DFT results

| crystal | space group | system | method | remark | result |
|---|---|---|---|---|---|
| L12 Al3Sc | - | Mn substituting for Al | r2SCAN | not checked against measurements | relaxation volume 1.0 Å³; local moment on the solute 3.7 μB; change in the total moment from the defect 3.7 μB; slope of the formation energy with tensile biaxial strain in the (001) plane (minimum over orientations) -11 meV/%; slope of the formation energy with tensile biaxial strain in the (001) plane (maximum over orientations) -8 meV/%; slope of the formation energy with tensile strain under uniaxial stress along [100] (minimum over orientations) -5 meV/% |
| H interstitial in low-density amorphous InGaZnO4 (5.53 g/cm³) | - | model 7 (168 atoms/cell) | DD-PBE0 | a learned potential made the glass; the activation energy is too high, to judge by measurements | long-range migration barrier from the deepest site (charge +1) 1.30 eV |
| Al8Mo3 | C2/m | (111) top surface, current along [1-10], single crystal with fully diffuse surfaces | r2SCAN + a Boltzmann size-effect model | not checked against measurements; its bulk resistivity comes from a calculation that missed its lab check; it has a gap in HSE06, so may be no metal | thin-film resistivity at 295 K (5 nm thick) 508 μΩ cm; thin-film resistivity at 295 K (10 nm thick) 380 μΩ cm; thin-film resistivity at 295 K (20 nm thick) 304 μΩ cm |
| elementary step CH2NC(CH3)NCH* → CHNC(CH3)NCH* + H* at the Al/Co-terminated (110) surface of CoAl | - | - | harmonic transition-state theory on r2SCAN+rVV10//rev-vdW-DF2 | the same calculation in rev-vdW-DF2 missed its lab check on barriers; the slab's lower magnetic state isn't used | log10 of the forward rate constant in s⁻¹ (200 °C) 12.2; log10 of the forward rate constant in s⁻¹ (300 °C) 12.4; log10 of the forward rate constant in s⁻¹ (400 °C) 12.5; log10 of the backward rate constant in s⁻¹ (300 °C, per site at unit coverages) 7.1 |
| aqueous cleavage of the Si-O bond of SiF3-OAs(OH)2 (a cluster model of arsenic-doped oxide) by water | - | associative mechanism, in pure water, 3 extra water molecules treated explicitly | r2SCAN-D4/SMD//B3LYP-D4 | this method missed its lab check; the change with temperature is unreliable | log10 of the Eyring rate per bond in s⁻¹ (80 °C, in pure water) 8.3; log10 of the Eyring rate per bond in s⁻¹ (160 °C, in pure water) 7.5 |
| ordered Hf0.5Zr0.5O2 | P-1 | Gd substituting for Zr, chemically ordered alloy | r2SCAN | - | unpaired electrons outside 4f shells (charge +1) 0.0; unpaired electrons outside 4f shells (charge 0) 1; unpaired electrons outside 4f shells (charge -1) 0.0 |
| Ge(110) with a monolayer of H (one on each outermost Ge atom) | - | etch step (*Ge)(*GeH)2GeH + H2O(g) + H2O(g) → (*Ge)(*GeH)GeH(OH) + *GeH2 + H2O(g) (H2O breaking the Ge-Ge chain bond, with a second H2O as the proton's relay), periodic slab with a lateral area of 1.36 nm² | HSE06-D3(BJ)//r2SCAN+rVV10 | its k-points omit Γ, so the gap may be too wide | calculated gap of the thin slab with its surface states (before the step) 2.47 eV; highest occupied level of the slab (before the step, relative to vacuum) -5.14 eV; lowest unoccupied level of the slab (before the step, relative to vacuum) -2.67 eV; calculated gap of the thin slab with its surface states (at the transition state) 2.38 eV; calculated gap of the thin slab with its surface states (after the step, with any gaseous product gone) 2.44 eV; highest occupied level of the slab (after the step, with any gaseous product gone, relative to vacuum) -5.34 eV |
| gaseous BrO2 | - | name: bromine dioxide | binary-encounter-Bethe (BEB) theory on Hartree-Fock orbitals with an ωB97M-V threshold | not checked against measurements; its ionization threshold is unsure | total electron-impact ionization cross section at 12 eV 0.0617 Å²; total electron-impact ionization cross section at 15 eV 0.364 Å²; total electron-impact ionization cross section at 20 eV 1.32 Å²; total electron-impact ionization cross section at 30 eV 3.14 Å²; total electron-impact ionization cross section at 50 eV 4.94 Å²; total electron-impact ionization cross section at 70 eV 5.57 Å² |
| monoclinic ZrO2(010) between TiN(001) electrodes | - | Zr atom (bonded to 6 O at 2.05 to 2.21 Å; 3.5 Å into the monoclinic ZrO2(010) from the electrode's outer plane) in a stack | r2SCAN | one small model of the interface; the stack has a lower, rebuilt form; the stack's own moments are left out | Bader charge of Zr (ground state) 2.63 e; gain of electrons on the atom with a core hole (in the bands within about 1 eV of the Fermi level) 0.85 |
| zinc blende GaN with Sb on 4.17% of the cation sites | - | stress-free, one quasi-random Ga46Sb2N48 cell | r2SCAN+rVV10 | - | mean Bader charge of Ga 1.65 e; mean Bader charge of Sb 1.58 e; mean Bader charge of N -1.64 e |
| reaction [Ce(H2O)8]³⁺ + C4H4O6²⁻ ⇌ [Ce(C4H4O6)(H2O)6]⁺ + 2 H2O in aqueous solution | - | ligand, in any protonation state: L-tartrate | r2SCAN-D4/SMD//B3LYP-D4 with no outer waters | the same calculation in ωB97M-V/SMD missed its lab check; the method's mean absolute error on like measurements is 8.8 log units; Ce's f orbital was held fixed, which can move it by several kJ/mol | log10 of the binding constant at 25 °C 11.8 |
| gaseous BO2⁺ | - | triplet, cation of: boron dioxide | ωB97X-D3(BJ) | - | zero-point energy 0.210 eV |